Computed values

DFT-PBEsol predicts that the (112̄0) 15R-ZnS surface (d_slab = 7.6 Å) has a surface energy of 0.50 J/m².

r²SCAN+rVV10 predicts that the (112̄0) InAl₄N₂P₃ surface [R3m] (d_slab = 7.3 Å) has a surface energy of 0.87 J/m².